First-principles data

[r2SCAN meta-GGA] BiPSe4 (space group Cmcm): mean electron effective mass = 0.72 electron masses